formula & symmetry & system & functional & result \\
\hline
TiY2Ge2 & P4/mbm & - & PBE & density of states within about 0.2 eV of the Fermi level 0.827 states/eV per atom; spin polarisation near the Fermi level 33.61 %; largest spin moment on one atom 0.875 μB \\
TiHfGe$_2$Si$_2$ & #5 & uniaxially strained by -0.8% along [001] & SCAN & density of states within about 0.2 eV of the Fermi level 0.325 states/eV per atom \\